{"compound": "Ba5In", "space_group": "P4/mmm", "system": "+2.4% biaxial strain in the (100) plane, other dimensions held", "method": "HSE12", "density of states within about 0.2 eV of the Fermi energy [states/eV per atom]": 1.040, "strain-induced change in total energy [meV atom⁻¹]": 5.599, "mean in-plane stress σ∥ (positive = tensile) [GPa]": 0.607}
{"compound": "inverse Heusler Fe2CoSi", "space_group": "#216", "method": "BEEF-vdW", "formation energy [eV per atom]": -0.36}
{"compound": "GaTaO4", "space_group": "Cmmm", "method": "GGA-PBEsol", "long-wavelength index of refraction (isotropic average)": 2.270}
{"compound": "BaCuAgSnGe", "space_group": "#5", "system": "on the lattice of BaAuAgSnGe", "method": "HSEsol", "calculated band-gap energy [eV]": 0.00}
{"compound": "Ga5PN2Sb2", "space_group": "#160", "method": "PET-OMAD-S (machine-learned potential)", "lowest optical-branch frequency at the BZ center (negative for an imaginary mode) [1/cm]": 31.65}
{"compound": "Y2Zr3Zn2", "space_group": "R3m", "method": "HSE06 hybrid DFT", "remark": "doubtful: the average over energy may be far from the value at the Fermi level itself, and can even change the other way", "density of states within about 0.2 eV of the Fermi energy [states/eV per atom]": 0.336}
{"compound": "Cs2NiF5", "space_group": "#123", "system": "-1.2% uniaxial strain along [001]", "method": "r2SCAN meta-GGA", "maximum zone-centre vibrational frequency of the computational cell [1/cm]": 578.7, "maximum spin magnetic moment on a single atom [Bohr magnetons]": 0.833, "strain-induced change in total energy [meV atom⁻¹]": 0.612, "uniaxial stress σ (positive in tension) [GPa]": -0.791}
{"compound": "MoZnInF6", "space_group": "P312", "method": "HSE06 hybrid DFT", "total magnetic moment per atom [Bohr magnetons per atom]": 0.33}